Calculated properties

| Crystal | Space group | Method | Energy of formation [eV per atom] |
|---|---|---|---|
| Sr3Sc2N4 | Pnna | r²SCAN | -1.2 |